{"compound": "Mg4GeN4", "space_group": "P-1", "system": "temperature: 300", "method": "r2SCAN meta-GGA", "lattice thermal conductivity along the most conductive direction at 300 K (BTE, r2SCAN) [W/(m·K)]": 15.15, "average LTC at 300 K excluding isotope scattering, from r2SCAN Boltzmann transport calculations [W/(m·K)]": 14.21, "Γ_4ph/Γ_total of heat-carrying phonons at 300 K (r2SCAN, BTE) [%]": 2.8, "phonon mean free path at 50% cumulative lattice thermal conductivity at 300 K (BTE, r2SCAN) [nm]": 58.9, "aa component of the lattice thermal conductivity tensor at 300 K (BTE with r2SCAN force constants) [W/(m·K)]": 13.93, "κ_lat,b (300 K, BTE, r2SCAN) [W/(m·K)]": 13.69}